Calculated properties

NaVF₄ [No. 14], (001) surface, 7.3 Å thick layer | HSE06 | ionization energy 6.3 eV
MgVO₃ [No. 63], (110) surface, 14.0 Å thick layer | PBEsol | ionization energy 3.9 eV
ordered MoS₁.₅Te₀.₅ [No. 12], isolated sheet, thickness 1 layer | HSE06+D3 (remark: doubtful) | ionization energy 5.4 eV
LaNbO4 [P2/c], (010) surface, 11.3 Å film | HSE06 | ionization energy 7.8 eV
zinc perrhenate [No. 164], isolated sheet, thickness 1 layer | HSE06+D3(BJ) | ionization energy 10.0 eV
ZnSbI [No. 63], isolated sheet, thickness 1 layer | LDA | ionization energy 5.0 eV
RbAlS₂ [No. 40], (110) surface, 10.5 Å thick layer | HSE12+SOC | ionization energy 6.3 eV
Ga3AlPSb3, (11-20) film, about 8 Å thick (on the ordered crystal's own axes), with As for the outermost Sb | BEEF-vdW | ionization energy 5.4 eV